* rocksalt PbTe(001) surface (space group Fm-3m, #225), 16.1 Å thin film: WC calculated energy band gap 0.73 eV; vs measured: bulk PbTe (Fm-3m): band gap 0.31 eV (direct)
* MgPbS2 (space group Pmmn), (010) surface, 17.1 Å film: HSE06@PBE calculated energy band gap 2.08 eV